Simulation summary

crystal & symmetry & functional & result \\
\hline
monoclinic lithium titanium sulfide (LiTi₂S₄) & C2/m, #12 & DFT-r2SCAN & volumetric mass density 3.03 g cm⁻³; E_hull (compound itself excluded from the hull) -6 meV/atom; N(EF) 0.44 per eV per atom \\
NbSe2Cl2 & P-1 & r2SCAN+rVV10 & volumetric mass density 4.49 g cm⁻³; E_hull (compound itself excluded from the hull) -9 meV/atom; atomisation energy per atom 4.13 eV atom⁻¹ \\
Hg8Cd3MnTe12 & P1 & r2SCAN+rVV10 & volumetric mass density 7.10 g cm⁻³; E_hull (compound itself excluded from the hull) 7 meV/atom; atomisation energy per atom 2.09 eV atom⁻¹ \\
hexagonal zirconium antimonide (Zr₅Sb₄) & P6₃/mcm, #193 & r2SCAN+rVV10 & volumetric mass density 7.90 g cm⁻³; atomisation energy per atom 5.37 eV atom⁻¹; N(EF) 0.689 per eV per atom \\